Computed values

[DFT (r2SCAN)] LiNi2Sn (space group Fm-3m, cubic): ΔHf = -0.22 eV per atom
[MACE-MPA-0 (machine-learned potential)] FeB-type TiSi (space group Pnma), (010) surface, 3.6 Å film: E_surf = 1.81 J/m²
[DFT-PBE] (11-20)-oriented ordered Ga0.75Al0.25As0.75Sb0.25 surface (space group P3m1, trigonal), 4.1 Å thick layer: calculated bandgap energy = 1.72 eV
[DFT-PBE] (110)-oriented ordered Hf0.5Zr0.5Zn surface (space group P4mm, tetragonal), 6.5 Å thick layer: mean nearest-neighbour (NN) spacing = 2.781 Å, slab thickness between the outermost nuclei = 4.331 Å, minimum distance between any two atoms = 2.647 Å
[MACE-MPA-0 (machine-learned potential)] ordered CuSe0.5Te0.5 (space group Pmm2, orthorhombic), Ga-on-Cu substitution (Ga_Cu) (8-fold site), 1 of 16 replaced (remark: doubtful: it includes the strain energy of another functional's geometry): substitutional energy = -0.85 eV
[DFT (LDA)] ordered Al0.75In0.25As (space group P-43m, cubic): highest Gamma-point phonon wavenumber of the calculated cell = 366.0 cm^-1
[HSE06@PBE] InAlPAs (space group R3m), (11-20) surface, 4.1 Å film: calculated lowest direct band-gap energy E_dir = 2.713 eV
[DFT (r2SCAN)] ordered In0.25Al0.75P0.25As0.75 (space group Pm, monoclinic): volume = 23.5 Å³/atom